First-principles data

* HfZrO4 [Cmmm], La on Zr's site: HSE06 distance between La and its nearest neighbor O in the +1 charge state 2.22 Å, off-center displacement of La (charge state +1) 0.58 Å, distance between La and its nearest neighbor O in the -1 charge state 2.30 Å, off-center displacement of La (charge state -1) 0.15 Å